{"compound": "MnPd3In", "space_group": "C2/c", "method": "DFT-r2SCAN", "heat of formation [eV per atom]": -0.5}
{"compound": "RhBaF6", "space_group": "R-3", "method": "DFT-HSE06", "calculated energy gap [eV]": 2.3}
{"compound": "Sn6Ta6Hf", "space_group": "P6/mmm", "method": "DFT-r2SCAN", "total DOS at the Fermi energy calculated with SOC [per eV per atom]": 0.29}
{"compound": "CaPt2Al5", "space_group": "Immm", "method": "DFT-r2SCAN", "reflectance at a wavelength of 450 nm [%]": 56, "reflectance at a wavelength of 550 nm [%]": 56, "reflectance at a wavelength of 633 nm [%]": 56, "reflectance at a wavelength of 650 nm [%]": 56}
{"compound": "C12H16CoN6O2S2", "space_group": "P-1", "method": "r²SCAN+rVV10", "minimum O–H interatomic distance [Å]": 0.98, "minimum C–H interatomic distance [Å]": 1.08, "minimum C–N interatomic distance [Å]": 1.17, "minimum C–S interatomic distance [Å]": 1.63, "minimum Co–N interatomic distance [Å]": 2.04}
{"compound": "LaCu2Sn2", "space_group": "P4/nmm", "method": "DFT-r2SCAN", "main component Vzz of the EFG tensor at La [×10²¹ V/m²]": 4.07, "asymmetry parameter η of the La EFG tensor": 0.00, "abs(CQ) for La [MHz]": 20.3, "highest ν_NQR(La) [MHz]": 4.35}
{"compound": "GaAu3Pd4", "space_group": "I4/mmm", "method": "DFT-r2SCAN", "average volume per atom [Å³/atom]": 16}
{"compound": "NiCs2Br5", "space_group": "I4mm", "method": "r²SCAN+U+rVV10 shifted to the HSE06 gap", "refractive index extrapolated to infinite wavelength": 2.47, "high-frequency dielectric constant": 6.13, "n(589 nm)": 1.37, "optical birefringence (λ → ∞)": 0.604, "589 nm birefringence": 0.374, "energy at which direct absorption first reaches 1 per micrometre [eV]": 0.98}